First-principles data

GGA-PBEsol gives Sn$_{3}$Ge$_{4}$C (P3m1) (-1% uniaxial strain along [0001]) a lowest optical phonon at the zone centre (negative if imaginary) of 28.72 cm⁻¹.
GGA-PBEsol gives the aluminum gallium selenide AlGaSe$_{5}$ (I$\bar{4}$) (at 1.5 GPa) (remark: without LO-TO splitting) a top optical phonon of 374 cm-1.
MACE-MPA-0 (machine-learned potential) predicts that the niobium iridium silicide NbIr$_{3}$Si$_{4}$ (R3) has a lowest optical phonon at the zone centre (negative if imaginary) of 58.73 cm⁻¹.
SOGGA predicts that intermetallic ZrPtAg$_{2}$ (Cmcm) has an energy of formation of -0.4 eV/atom.
HSE06 predicts that VB2 (R-3m) (on the lattice of WB2) has a calculated band gap of 0.0 eV. When unstrained VB2 (P6/mmm) is measured, the band gap is 0 eV (a metal, no gap).
r2SCAN+D3(BJ) predicts that rhombohedral CrCuSi2Te6 (R3) has a density of 5.780 g/cm³, a mean distance to the nearest neighbour of 2.520 Å, a lattice constant a of 6.779 Å, a lattice constant c of 20.30 Å, a mean distance from Cr to its 6 nearest neighbours of 2.756 Å and a mean distance from Cu to its 6 nearest neighbours of 2.758 Å.
r²SCAN gives BaGa2Te4 (Cccm) (remark: doubtful) a hole mass (harmonic mean over directions) of 0.612 m_e.
HSE06 predicts that ordered In$_{0.5}$Al$_{0.5}$As$_{0.25}$Sb$_{0.75}$ (R3m) has a calculated smallest direct gap of 0.422 eV.
PET-OMat-S (machine-learned potential) gives the hafnium molybdenum nitride HfMo$_{2}$N (P4/nmm) (remark: without LO-TO splitting) a top optical phonon of 548 cm-1.
MS0 predicts that CdAl$_{2}$SeTe$_{3}$ (P1) has an energy of formation of -0.6 eV/atom.
GGA-PBEsol gives intermetallic Mg$_{2}$NiGa$_{3}$ (Pmm2) a lowest optical phonon at the zone centre (negative if imaginary) of 43.46 cm⁻¹.
GGA-PBEsol predicts that the zirconium silicide Zr$_{2}$Si$_{3}$ (Fdd2) has a density of states within about 0.2 eV of the Fermi level of 0.512 states/eV per atom, a shear modulus (Hill average) of 63.59 GPa, a Young's modulus (Hill average) of 166.0 GPa, a Poisson's ratio (Hill average) of 0.305, a longitudinal speed of sound in a polycrystal of 6.434 km/s and a transverse speed of sound in a polycrystal of 3.408 km/s.